DFT results

Rb2AuCuTe2, film with its surfaces parallel to the (100) planes, about 8 Å thick (on the ordered crystal's own axes); HISS; share of 193 nm light that the free film absorbs 14.19 %